## CCH2CH2CCCH2CHC* + O* → CCH2CH2CCCHCHC* + OH* step on the (0001) surface of Ru
rev-vdW-DF2 results
C-H bond length in the transition state (breaking bond): 1.47 Å
H-O separation at the saddle point for the nascent bond: 1.18 Å
ν‡ (magnitude of the imaginary frequency, fixed slab): 1405 cm^-1
net Bader charge on the adsorbate in the activated complex: -1.90 e
change in forward activation energy on including zero-point energy: -0.17 eV